1. Bi<sub>3</sub>SbSe<sub>2</sub>Te<sub>4</sub> in Cm, (010) face, 8.6 Å film: DFT-PBEsol surface energy 0.42 J/m²
2. beta-lithium aluminide, (110) face, 11.2 Å film: DFT (LDA) (remark: doubtful: it includes the strain energy of another functional's geometry) surface energy 0.86 J/m²
3. Ta<sub>2</sub>MoCo intermetallic in Fm-3m, (110) face, 8.9 Å film: rev-vdW-DF2 (remark: doubtful: it includes the strain energy of another functional's geometry) surface energy 2.77 J/m²
4. GaSn intermetallic in I-4m2, (100) face, 16.6 Å film: DFT (LDA) (remark: doubtful: it includes the strain energy of another functional's geometry) surface energy 0.50 J/m²
5. silicon dioxide in C222<sub>1</sub>, (110) face, 13.2 Å film: SCAN (remark: doubtful: it includes the strain energy of another functional's geometry) surface energy 2.00 J/m² [lab value: SiO2 (amorphous): mean surface energy = 0.259 J/m² (296 K, surface in air, HF solution calorimetry)]
6. GeNiPdSi in Pmc2<sub>1</sub>, (010) face, 18.2 Å film: DFT-PBE surface energy 1.42 J/m²
7. ordered GaAs<sub>0.8</sub>Sb<sub>0.2</sub> in R3m, (11-20) face, 8.3 Å film: SevenNet-0 (machine-learned potential) surface energy 0.47 J/m²
8. dhcp aluminum in P6<sub>3</sub>/mmc, (10-10) face, 12.4 Å film: MEAM (force field) surface energy 0.65 J/m² [lab value: Al (Fm-3m): mean surface energy = 1.14 J/m² (in ultra high vacuum or helium)]